Pt4S3Se5, Bi substituting for Pt (site 4 of 4) in a sheet, 25% Bi by vdW-DF2 (remark: doubtful) → work function 5.4 eV
MgTi2Mo (P4/mmm), (110) surface, 9.1 Å film by optPBE-vdW → work function 4.4 eV
intermetallic MgPtNiAl(110) slab (F$\bar{4}$3m), 17.0 Å slab by DFT-LDA → work function 4.6 eV
La3Al4Ge2 (C2/m), (010) surface, 6.5 Å film by r2SCAN meta-GGA → work function 3.9 eV
intermetallic Y$_3$Rh$_2$Au$_3$(10$\bar{1}$0) slab (P$\bar{6}$2m), 6.2 Å slab by r2SCAN meta-GGA → work function 3.5 eV
intermetallic Ru$_2$AuAl$_3$(110) slab (P4/mmm), 10.9 Å slab by MS0 → work function 4.8 eV
SnTeS$_4$, Bi$_{\mathrm{Sn}}$ center in a sheet, 1 out of 12 by DFT (PBEsol) → work function 6.0 eV
intermetallic Ru$_2$Pt$_2$NiAl$_5$(110) slab (P4/mmm), 4.3 Å slab by DFT (PBEsol) → work function 4.9 eV
CdO (Fm-3m), (001) surface, 11.8 Å film by DFT (PBEsol) (remark: doubtful) → work function 5.0 eV
intermetallic Mg$_2$Y$_2$Cu(100) slab (Ibam), 12.7 Å slab by r2SCAN meta-GGA → work function 2.9 eV
barium silver antimonide BaAg$_3$Sb$_2$ (C2/m), (110) surface, 13.2 Å slab by HISS → work function 3.6 eV
Nb3Cu2 (I4/mmm), (110) surface, 6.9 Å film by DFT (PBEsol) → work function 4.6 eV
Pd2AuBi (Fm-3m), (110) surface, 4.6 Å film by DFT (PBEsol) → work function 4.6 eV
intermetallic Y$_3$Ni$_2$Zn(101) slab (P4/mmm), 9.7 Å slab by HISS → work function 3.4 eV
Pd2Al (Pnma), (001) surface, 7.8 Å film by r²SCAN+rVV10 → work function 4.6 eV
intermetallic Ca$_2$Ag$_6$Zn(10$\bar{1}$0) slab (P$\bar{3}$m1), 10.1 Å slab by DFT (PBEsol) → work function 3.4 eV
cesium lithium iron chloride Cs$_2$LiFeCl$_6$, thin (110)-oriented layer, ≈14 Å thick, Cl → I substitution at the outermost Cl sites by DFT-LDA (remark: doubtful) → work function 5.4 eV
NbW3Mo2 (Imma), (110) surface, 8.1 Å film by DFT (PBEsol) → work function 4.1 eV
intermetallic Ta$_3$VW$_4$(110) slab (P4/mmm), 4.5 Å slab by r2SCAN meta-GGA → work function 4.7 eV
intermetallic TiPdZn$_2$(110) slab (F$\bar{4}$3m), 10.8 Å slab by rMS-RPBEl → work function 4.2 eV
RhPt (R-3m), (10-11) surface, 9.4 Å film by HSE06 hybrid DFT → work function 5.3 eV
HfZr2TiN4 (P3m1), (11-20) surface, 6.2 Å film by HSE06 hybrid DFT → work function 3.8 eV
intermetallic HfMn$_6$Sn$_6$(10$\bar{1}$1) slab (P6/mmm), 8.2 Å slab by AM05 → work function 4.1 eV
KIrF6 (R-3m), (11-20) surface, 15.2 Å film by DFT-LDA → work function 7.1 eV
intermetallic Zr$_4$AuAg(110) slab (P4/mmm), 9.2 Å slab by DFT (PBEsol) → work function 3.8 eV
intermetallic Ti$_4$Nb$_3$Pt$_2$(0001) slab (P$\bar{3}$m1), 8.4 Å slab by DFT (PBEsol) → work function 3.5 eV
intermetallic IrIn(100) slab (C2/m), 12.0 Å slab by r²SCAN+SOC → work function 4.1 eV
Ta3MoSi2 (Fmm2), (110) surface, 4.3 Å film by vdW-DF3-opt2 (remark: doubtful) → work function 4.2 eV
Zr(110) slab (Fm$\bar{3}$m), 7.9 Å slab by r2SCAN meta-GGA → work function 3.1 eV; vs observed: Zr (α, P63/mmc): work function = 4.05 eV
TeSe$_2$, Cl$_{\mathrm{Se}}$ center in a sheet, 1 out of 24 by DFT (PBEsol) (remark: doubtful) → work function 4.6 eV
intermetallic Y$_5$Ru$_4$Ni(110) slab (P4/mmm), 7.1 Å slab by r²SCAN+rVV10 → work function 3.9 eV
intermetallic V$_2$Mo$_2$Al$_3$(0001) slab (R$\bar{3}$m), 18.4 Å slab by PBEsol+SOC → work function 4.4 eV